Compound  Symmetry  Functional  Result
C5H5BF4KNO  #57  r²SCAN+rVV10  pressure coefficient of the band gap dE_g/dP -153 meV/GPa; computed band-gap deformation potential dE_g/d ln V 2.83 eV; computed hydrostatic deformation potential of the lowest direct gap (dE/d ln V) 3.40 eV; bulk modulus B 18.5 GPa
RbNaTiO3  #15  r2SCAN  Rb-site V_zz 6.95 ×10²¹ V/m²; Rb-site field-gradient asymmetry parameter 0.19; unsigned quadrupole coupling constant (QCC) of Rb 22.4 MHz; highest NQR transition frequency for Rb 11.3 MHz; Na-site V_zz -0.84 ×10²¹ V/m²; Na-site field-gradient asymmetry parameter 0.10